Fe at the Σ19 (116)[1-10] symmetric tilt grain boundary in bcc Mo, segregation site: most compressed Mo, boundary area per solute atom = 0.61 nm² | r2SCAN (remark: this method missed its lab check) | segregation energy ΔE_seg from a bulk Mo substitutional site (negative if bound): -1.01 eV
4H-SiC, As_Si–Si_C pair, 4H polytype, charge 0, spin 1/2, on the hexagonal site of C and the quasi-cubic site of Si, about Cs symmetry, nucleus: C with 3 Si at 1.87 to 1.88 Å and 1 As at 1.97 Å, 1.97 Å from the atom with the most spin, mean of 2 alike | r2SCAN on HSE06 geometries (remark: this charge is never the stable one) | net spin within the atom's Voronoi cell: 0.115 electrons
MoN (Pnma), La migration by the vacancy mechanism, on Mo's site, paired with a vacancy of Mo, axes b < c < a | PBEsol on r2SCAN geometries (remark: the same calculation in r2SCAN missed its lab check; the perfect host can distort, which makes this less sure; a structure wasn't relaxed in its final electronic state) | extrinsic diffusion activation energy (fixed vacancy concentration): 2.22 eV
non-crystalline HfO2 layer over a non-crystalline In3GaZn2O8 underlayer, interstitial O (charge 0; 1.0 Å into the amorphous HfO2 from the interface; nearest its centre are O at 0.0 Å, O at 1.4 Å and Zn at 2.1 Å) in a stack | PBEsol on HSE06 geometries (remark: atoms' shifts narrowly missed their lab check; one small model of the interface) | initial-state contribution to the defect-induced Hf 4f binding-energy shift of an atom 3.4 Å from the defect's center: -0.09 eV | initial-state contribution to the defect-induced O 1s binding-energy shift of an atom 3.5 Å from the defect's center: 0.12 eV | initial-state contribution to the defect-induced In 3d binding-energy shift of an atom 3.5 Å from the defect's center: -0.04 eV | initial-state contribution to the defect-induced O 1s binding-energy shift of an atom 3.6 Å from the defect's center: 0.01 eV
adsorbate-free Ru(0001), band of the symmetric C-H stretch of CH3 bonded to O (one mode per cell) at the reacting site before the step OMe* → H2C=O* + H* (earlier: OMe is adsorbed alone), A_cell = 1.0 nm² | r2SCAN+rVV10 (remark: not checked against measurements) | infrared intensity per cell for polarization perpendicular to the surface: 22 km/mol
Ga2O3 with an amorphous structure, O atom (bonded to 3 Ga; 2.73 Å from the defect) at an O vacancy (charge 0; the missing O was bonded to 3 Ga; nearest metals Ga at 1.6 Å, Ga at 1.6 Å, Ga at 2.7 Å, Ga at 3.1 Å and Ga at 3.6 Å) | r2SCAN (remark: such values missed their lab check; a learned potential made the glass) | ¹⁷O C_Q: 6.17 MHz | asymmetry parameter η of the electric field gradient tensor: 0.46
amorphous InGaZnO4 of low density (4.75 g/cm³), O atom (of those within 4 Å) whose 1s level changes most at an O vacancy (charge +2) | HSE06 ΔSCF on r2SCAN geometries (remark: not checked against measurements; a learned potential made the glass; some sites aren't minima in HSE06; some sites include a lasting rearrangement of the glass) | intersite spread in the chemical shift of the O 1s photoelectron binding energy (1σ, 36 sites): 0.37 eV
diamond cubic Si (Fd-3m), Pt on Si's site next to Te on Si's site, charge +1, spin 1/2, about Cs symmetry, nucleus: Si with 4 Si at 2.35 to 2.36 Å, 5.88 Å from the atom with the most spin, mean of 2 alike | DD-PBE0 on HSE06 geometries (remark: the isotropic part lacks core polarization) | isotropic hyperfine interaction with the ²⁹Si nucleus: -22.9 MHz | axial component b of the ²⁹Si hyperfine tensor (A∥ = a + 2b): -4.10 MHz